Calculations on B₄AsN₃ [P-43m] with revPBE yield an energy of mixing from BN and BAs in the F-43m structure of 679.9 meV/atom. With r²SCAN, we obtain for B₂AsN [P-4m2] an energy of mixing from BN and BAs in the F-43m structure of 762.3 meV/atom.